Calculated properties

We ran transition-state theory on HSE06-D3(BJ)//r2SCAN+rVV10 on the etch step (*Si)2(*SiH)SiBr + Br2(g) → (*Si)2SiBr2 + *SiHBr (Br2 breaking the Si-Si dimer bond) on H/Si(100)-(2×1) with H-Si-Si-H dimers (1.18 nm² supercell) (remark: r2SCAN+rVV10 missed its lab check on barriers; a lower path may exist; for an etchant aimed at that atom, though a free one may go elsewhere) and found that its log10 of the rate of crossing the barrier in s⁻¹ (from the gas at 1 Torr, per free site, 25 °C) is -1.1, its log10 of the rate of crossing the barrier in s⁻¹ (from the gas at 1 Torr, per free site, 250 °C) is 0.3, its log10 of the rate of crossing the barrier in s⁻¹ (from the gas at 1 Torr, per free site, 600 °C) is 1.2, its log10 of the rate constant of crossing the barrier in s⁻¹ (from the adsorbed state, 25 °C) is 2.5, its log10 of the rate constant of crossing the barrier in s⁻¹ (from the adsorbed state, 250 °C) is 6.7 and its log10 of the rate constant of crossing the barrier in s⁻¹ (from the adsorbed state, 600 °C) is 9.0.

We ran transition-state theory on HSE06-D3(BJ)//r2SCAN+rVV10 with a ωB97M-V cluster correction on the reaction O-H* + ZnMe2 → O-ZnMe* + CH4 (first ligand exchange) on α-cristobalite SiO<sub>2</sub>(101) with a single-silanol density of 4.9 nm⁻² (1.63 nm² surface cell) (remark: r2SCAN+rVV10 missed its lab check on barriers) and found that its log10 of the rate of crossing the barrier in s⁻¹ (from the gas at 1 Torr, per free site, 100 °C) is -0.9, its log10 of the rate of crossing the barrier in s⁻¹ (from the gas at 1 Torr, per free site, 200 °C) is -0.5, its log10 of the rate of crossing the barrier in s⁻¹ (from the gas at 1 Torr, per free site, 300 °C) is -0.2, its log10 of the rate of crossing the barrier in s⁻¹ (from the gas at 1 Torr, per free site, 400 °C) is 0.0, its log10 of the rate constant of crossing the barrier in s⁻¹ (from the adsorbed state, 100 °C) is 3.6 and its log10 of the rate constant of crossing the barrier in s⁻¹ (from the adsorbed state, 200 °C) is 5.5.

We ran transition-state theory on HSE06-D3(BJ)//r2SCAN+rVV10 with a ωB97M-V cluster correction on the etch step (*Ge)2(*GeH)Ge• + COF2(g) → (*Ge)2(*GeH)GeF + COF(g) (the dangling bond taking F from COF2) on Ge(100)-(2×1), with one H on each dimer atom (1.28 nm² cell) (remark: r2SCAN+rVV10 missed its lab check on barriers; semilocal DFT tends to lower or remove radicals' barriers) and found that its log10 of the rate of crossing the barrier in s⁻¹ (from the gas at 1 Torr, per free site, 25 °C) is -21.5, its log10 of the rate of crossing the barrier in s⁻¹ (from the gas at 1 Torr, per free site, 250 °C) is -11.1, its log10 of the rate of crossing the barrier in s⁻¹ (from the gas at 1 Torr, per free site, 600 °C) is -5.3, its log10 of the rate constant of crossing the barrier in s⁻¹ (from the adsorbed state, 25 °C) is -14.3 and its log10 of the rate constant of crossing the barrier in s⁻¹ (from the adsorbed state, 250 °C) is -2.7.

We ran transition-state theory on ωB97M-V//r2SCAN+rVV10 with a CCSD(T) cluster correction on the reaction P(SiH3)3(g) + Cl* → P(SiH3)2* + SiH3Cl(g) (exchange with a surface group; the two bonds swap partners) at a surface Sn atom next to Ge on Cl-passivated Ge(001)-(2×1) (surface cell area 2.56 nm²) (remark: not checked against measurements) and found that its log10 of the rate of crossing the barrier in s⁻¹ (from the gas at 1 Torr, per free site, 300 °C) is -2.3, its log10 of the rate of crossing the barrier in s⁻¹ (from the gas at 1 Torr, per free site, 400 °C) is -2.0, its log10 of the rate of crossing the barrier in s⁻¹ (from the gas at 1 Torr, per free site, 500 °C) is -1.9, its log10 of the rate constant of crossing the barrier in s⁻¹ (from the adsorbed state, 300 °C) is 5.9, its log10 of the rate constant of crossing the barrier in s⁻¹ (from the adsorbed state, 400 °C) is 6.9 and its log10 of the rate constant of crossing the barrier in s⁻¹ (from the adsorbed state, 500 °C) is 7.6.

When the etch step (*Ge)(*Si)GeF2 + HF(g) → (*Ge)GeF3 + *SiH (HF breaking the Ge-Si back bond; once the site has reacted with 1 HF) on Si0.5Ge0.5(100)-(2×1), with one H on each dimer atom (at the Ge that starts bonded to F at 1.75, F at 1.77, Si at 2.39 and Ge at 2.43 Å, whose 2.39 Å bond breaks, 1.22 nm² cell) is calculated with transition-state theory on RPBE//r2SCAN+rVV10 (remark: r2SCAN+rVV10 missed its lab check on barriers; one random arrangement of the alloy), the log10 of the rate of crossing the barrier in s⁻¹ (from the gas at 1 Torr, per free site, 25 °C) is -25.6, the log10 of the rate of crossing the barrier in s⁻¹ (from the gas at 1 Torr, per free site, 250 °C) is -13.3 and the log10 of the rate of crossing the barrier in s⁻¹ (from the gas at 1 Torr, per free site, 600 °C) is -6.7.

When the etch step (*N)HfF3 + HCl(g) → *NH + HfClF3(g) (HCl breaking the last Hf-N back bond; once the site has reacted with 2 HF; Hf in place of the reacting Si atom; the site also has a dative bond to *NH2) on β-Si<sub>3</sub>N<sub>4</sub> (0001) slab with 6.0 surface NH<sub>2</sub> and 6.0 surface NH per square nanometer (surface unit cell of 1.50 nm²) is calculated with transition-state theory on HSE06-D3(BJ)//r2SCAN+rVV10 (remark: r2SCAN+rVV10 missed its lab check on barriers; a higher saddle may lie on the way), the log10 of the rate of crossing the barrier in s⁻¹ (from the gas at 1 Torr, per free site, 250 °C) is -4.8, the log10 of the rate of crossing the barrier in s⁻¹ (from the gas at 1 Torr, per free site, 600 °C) is -2.1, the log10 of the rate constant of crossing the barrier in s⁻¹ (from the adsorbed state, 25 °C) is -15.6, the log10 of the rate constant of crossing the barrier in s⁻¹ (from the adsorbed state, 250 °C) is -3.5 and the log10 of the rate constant of crossing the barrier in s⁻¹ (from the adsorbed state, 600 °C) is 3.0.

When the reaction AsH3(g) → AsH2* + H* (dissociative adsorption; AsH2 goes to the Ga atom and H to the N atom) at two bonded surface atoms (bare Ga and bare N) on bare GaN(11-20) (1.14 nm² surface cell) is calculated with transition-state theory on RPBE//r2SCAN+rVV10 (remark: r2SCAN+rVV10 missed its lab check on barriers; a higher saddle may lie on the way), the log10 of the rate of crossing the barrier in s⁻¹ (from the gas at 1 Torr, per free site, 700 °C) is -1.6, the log10 of the rate of crossing the barrier in s⁻¹ (from the gas at 1 Torr, per free site, 900 °C) is -0.7 and the log10 of the rate of crossing the barrier in s⁻¹ (from the gas at 1 Torr, per free site, 1100 °C) is -0.1.

We ran transition-state theory on r2SCAN+rVV10 on the ligand transfer F* + HBr → Br* + HF, which hands Br to a top Al atom (originally bonded to 6 F) on α-AlF3(01-12) at its sixfold site (1.92 nm² cell) (remark: this method missed its lab check on barriers; a higher saddle may lie on the way; a lower path may exist; the products lie above the transition state) and found that its log10 of the rate of crossing the barrier in s⁻¹ (from the gas at 1 Torr, per free site, 250 °C) is -1.2, its log10 of the rate of crossing the barrier in s⁻¹ (from the gas at 1 Torr, per free site, 350 °C) is -0.6, its log10 of the rate constant of crossing the barrier in s⁻¹ (from the adsorbed state, 150 °C) is -2.6, its log10 of the rate constant of crossing the barrier in s⁻¹ (from the adsorbed state, 250 °C) is 0.4 and its log10 of the rate constant of crossing the barrier in s⁻¹ (from the adsorbed state, 350 °C) is 2.5.

We ran transition-state theory on HSE06-D3(BJ)//r2SCAN+rVV10 on the reaction AsH3(g) + Cl* → AsH2* + HCl(g) (exchange with a surface group; the molecule's H atom bonds to the surface group's Cl atom, and the rest of the molecule stays on the surface) at a surface In atom on otherwise clean InP(110) (a neighbouring P bears H, 1.47 nm² cell) (remark: not checked against measurements; the barrier may be largely the molecule's release from another site; the products lie above the transition state; the saddle may be that of another motion) and found that its log10 of the rate of crossing the barrier in s⁻¹ (from the gas at 1 Torr, per free site, 400 °C) is 0.7, its log10 of the rate of crossing the barrier in s⁻¹ (from the gas at 1 Torr, per free site, 550 °C) is 1.2, its log10 of the rate of crossing the barrier in s⁻¹ (from the gas at 1 Torr, per free site, 700 °C) is 1.5, its log10 of the rate constant of crossing the barrier in s⁻¹ (from the adsorbed state, 400 °C) is 3.8, its log10 of the rate constant of crossing the barrier in s⁻¹ (from the adsorbed state, 550 °C) is 5.5 and its log10 of the rate constant of crossing the barrier in s⁻¹ (from the adsorbed state, 700 °C) is 6.7.